Task: estimate the PET-OMAD-S (machine-learned potential) result for Hf3MoN4 (Pmm2).
Answer: lowest zone-centre optic mode frequency (negative when imaginary) 119.1 1/cm

Q: What does DFT-PBEsol give for ordered AgAlSe0.5S1.5 (C2)?
A: The ε∞ (isotropic average) is 6.443 and the n_avg (long-wavelength limit, mean over directions) is 2.538.

Task: estimate the PET-OMAD-S (machine-learned potential) result for TlPbTeI (R3m).
Answer: lowest zone-centre optic mode frequency (negative when imaginary) 44.06 1/cm

Q: What does GAM give for Ag2ZnPbTe4 (I-4)?
A: The electronic DOS in a window of about ±0.2 eV centered on the Fermi energy is 0.208 states/eV per atom.

Task: estimate the DFT-PBEsol result for TiCoCuGa (F-43m) (at 4 GPa) (remark: without LO-TO splitting).
Answer: highest-frequency Γ mode without LO–TO splitting 273 1/cm

Q: What does DFT-r2SCAN give for Rb2In2SiGe3O12 (P1)?
A: The lowest zone-centre optic mode frequency (negative when imaginary) is 60.38 1/cm, the ε∞ (isotropic average) is 3.239 and the n_avg (long-wavelength limit, mean over directions) is 1.800.

Q: What does SCAN give for Li2BaCdSb2 (C2/m) (remark: doubtful: it includes the strain energy of another functional's geometry)?
A: The heat of formation is -0.71 eV/atom.

Task: estimate the HSE06+D3(BJ) result for KSnFI2 (P2_1/m) (+1.5% isotropic strain within the (001) plane) (remark: without LO-TO splitting).
Answer: highest-frequency Γ mode without LO–TO splitting 411 1/cm

Task: estimate the PET-OMat-S (machine-learned potential) result for Cu2SnSeTe2 (Cmc21).
Answer: volume 27.6 Å3/atom

Task: estimate the DFT-PBEsol result for GdPdZn2Al (Imm2).
Answer: longitudinal sound speed in the polycrystalline material 3.984 km/s, shear sound speed (polycrystalline) 1.696 km/s and Debye temperature (elastic) 217.6 K

Q: What does MS2 give for Ca4Ni (Pm-3m)?
A: The calculated energy band gap is 0.00 eV.

Q: What does DFT-PBEsol give for ordered HgS0.5Se0.25Te0.25 (I-42m)?
A: The heat of formation is -0.17 eV/atom.

Q: What does DFT-r2SCAN give for Ca2GeSe4 (Ama2) (keeping the Sr2GeSe4 lattice)?
A: The total (electronic + ionic) dielectric constant is 14.9.

Task: estimate the DFT-PBEsol result for P4Te3 (R-3m) (remark: without LO-TO splitting).
Answer: highest-frequency Γ mode without LO–TO splitting 312 1/cm

Task: estimate the DFT (LDA) result for Li2H4O2BrI (Pmm2) (+1% [001] uniaxial strain, lateral dimensions fixed).
Answer: total (electronic + ionic) dielectric constant 12.0

Task: estimate the DFT-r2SCAN result for Hf2Zr3N4 (P-3m1).
Answer: electronic DOS in a window of about ±0.2 eV centered on the Fermi energy 0.428 states/eV per atom